Crystal & Symmetry & System & Theory & Calculated minimum vertical gap between the valence and conduction bands [eV] \\
\hline
Pb$_{3}$BiP$_{3}$O$_{12}$ & Cc & with r2SCAN cell and atomic positions & DD-RSH-CAM with spin-orbit coupling & 5.60 \\
tetragonal LaOCl & P4/nmm & - & DFT (PBEsol) & 3.92 \\